HSE06 gives a Sn-for-Al substitution in Mg<sub>3</sub>ZnAl<sub>3</sub> in P6<sub>3</sub>/m, No. 176 (substitution level 1/12) a near-Fermi-level density of states (DOS, window half-width ≈ 0.4 eV) of 0.347 states/eV per atom.

r2SCAN+SOC gives Sb substituting for Ge in Zr4Ni7Ge6 in Im-3m (1 in 12) a near-Fermi-level density of states (DOS, window half-width ≈ 0.4 eV) of 0.750 states/eV per atom.

MACE-MPA-0 (machine-learned potential) gives BaCa<sub>6</sub> in R-3, No. 148 a mean atomic volume of 45 Å3/atom.

r2SCAN predicts that a Hg-for-Au substitution in AuAg<sub>3</sub> in I4/mmm, No. 139 (substitution level 1/8) has a cell parameter a of 4.110 angstrom, a cell length c of 8.265 angstrom, an average bond length at the dopant site (12 nearest neighbors) of 2.935 angstrom and a volume change per atom of 0.649 %.

PBEsol predicts that CePt<sub>2</sub>RhB in P4/mmm, No. 123 has a D<sub>calc</sub> of 13.61 g/cc, an avg. NN distance r<sub>NN</sub> of 2.310 angstrom, an average nearest-neighbor distance around Rh (CN = 2) of 2.109 angstrom and an average nearest-neighbor distance around Pt (CN = 2) of 2.158 angstrom.

PBEsol gives a Sb-for-As substitution in InB<sub>2</sub>P<sub>2</sub>As in P3m1, No. 156 (substitution level 1/4) a substitutional energy of 0.8 eV.

rMS-RPBEl predicts that the (100) surface of Ba2GaAsP in Pmmn (8.6 Å film) has a CBM depth below vacuum of 2.5 eV.

r2SCAN predicts that P substituting for C (site 2 of 4) in Ti4Ta3NbC8 in C2/m (12.5% P) has a near-Fermi-level density of states (DOS, window half-width ≈ 0.4 eV) of 0.343 states/eV per atom.

MS1 predicts that a Hf-for-Y substitution (8-fold site) in Y<sub>3</sub>TaO<sub>7</sub> in Cmcm, No. 63 (substitution level 1/12) (remark: doubtful: it includes the strain energy of another functional's geometry) has a substitutional energy of 2.9 eV.

PBEsol gives the (001) surface of Tl2HgBr4 in C2/m (22.2 Å film) a CBM depth below vacuum of 3.9 eV.

MACE-MPA-0 (machine-learned potential) gives Rh substituting for In in Ti3InN in Pm-3m (1 in 8) a substitutional energy of -0.7 eV.

vdW-DF-cx predicts that ZrRh8Sb2 in Immm has a near-Fermi-level density of states (DOS, window half-width ≈ 0.4 eV) of 0.823 states/eV per atom.

PET-OMat-S+D3(BJ) (machine-learned potential) predicts that the (100) surface of Cs2TiClBr5 in I4mm (7.5 Å film) has a specific surface energy of 0.2 J/m².

PET-OMat-S (machine-learned potential) predicts that Cl substituting for Br (next to 2 Mg and 1 Ni) in Mg2NiBr6 in C2/m (1 in 18) (remark: doubtful: it includes the strain energy of another functional's geometry) has a substitutional energy of -0.6 eV.

HSE06 gives the (001) surface of SrY2Ni4Ga2 in C2/m (7.8 Å film) (remark: doubtful) a near-Fermi-level density of states (DOS, window half-width ≈ 0.2 eV) of 0.518 states/eV per atom.

DD-RSH-CAM predicts that a neutral Se self-interstitial in NiAs-type MgSe (36-atom simulation cell) has a calculated largest spacing between adjacent energy levels near the Fermi level of 3.621 eV and a calculated E<sub>LUMO</sub> − E<sub>HOMO</sub> of 3.621 eV. In experiments on undoped MgSe (zincblende, F-43m), the band gap is 4.0 eV.